Calculated properties

Q: What does ωB97M-V/SMD//B3LYP-D4 give for the second transition state in the aqueous cleavage of the B-O bond of B(OH)2-OSi(OH)3 (a cluster model of borosilicate glass) by F⁻ (4 further explicit waters, etchant at 1 mol/L, associative path; at this point: B-O breaks)?
A: The B(central)–O(leaving) Wiberg index is 0.19, the partial charge on the central B from IAO population analysis is 0.97 e and the IAO partial charge of the leaving oxygen atom is -1.01 e.

Task: estimate the ωB97M-V/SMD//B3LYP-D4 result for the first transition state in the aqueous cleavage of the B-O bond of B(OH)2-OSi(OH)3 (a cluster model of borosilicate glass) by F⁻ (6 further explicit waters, etchant at 1 mol/L, associative path; at this point: B-F forms).
Answer: B(central)–O(leaving) Wiberg index 0.91, partial charge on the central B from IAO population analysis 0.92 e, IAO partial charge of the leaving oxygen atom -0.88 e and WBI of the forming B–F bond 0.23

Q: What does ωB97M-V/SMD//B3LYP-D4 give for the second intermediate in the aqueous cleavage of the B-O bond of B(OH)2-OSi(OH)3 (a cluster model of borosilicate glass) by water (2 further explicit waters, in pure water, associative path; at this point: adduct)?
A: The B(central)–O(leaving) Wiberg index is 0.48, the partial charge on the central B from IAO population analysis is 0.92 e and the IAO partial charge of the leaving oxygen atom is -0.78 e.

Task: estimate the ωB97M-V/SMD//B3LYP-D4 result for the second transition state in the aqueous cleavage of the B-O bond of B(OH)2-OSi(OH)3 (a cluster model of borosilicate glass) by OH⁻ (1 further explicit water, etchant at 1 mol/L, associative path; at this point: B-O breaks).
Answer: B(central)–O(leaving) Wiberg index 0.23, partial charge on the central B from IAO population analysis 0.92 e and IAO partial charge of the leaving oxygen atom -1.06 e

Q: What does ωB97M-V/SMD//B3LYP-D4 give for the first transition state in the aqueous cleavage of the B-O bond of B(OH)2-OSi(OH)3 (a cluster model of borosilicate glass) by water (1 further explicit water, in pure water, associative path; at this point: B-O forms)?
A: The B(central)–O(leaving) Wiberg index is 0.87, the partial charge on the central B from IAO population analysis is 0.92 e, the IAO partial charge of the leaving oxygen atom is -0.90 e and the WBI of the forming B–O bond is 0.30.

Task: estimate the ωB97M-V/SMD//B3LYP-D4 result for the second intermediate in the aqueous cleavage of the B-O bond of BF2-OSi(OH)3 (a cluster model of borosilicate glass) by HO2⁻ (keeping its O-O bond) (3 further explicit waters, etchant at 1 mol/L, associative path; at this point: adduct).
Answer: B(central)–O(leaving) Wiberg index 0.63, partial charge on the central B from IAO population analysis 1.03 e and IAO partial charge of the leaving oxygen atom -0.77 e